compound  system  functional  nearest-neighbor O-Ir distance (shortest) [angstrom]  Bader charge of the O solute [e]  Voronoi volume of the oxygen solute atom [Å3]
fcc Ir asymmetric Σ75 grain boundary (3 -4 0)/(2 -11 10) (52.2°) with interstitial O  site at rank 3 of 132 in descending stability according to a machine-learned interatomic potential, solute atoms per area 0.9 nm⁻²  DFT-r2SCAN  2.04  -0.92  12.6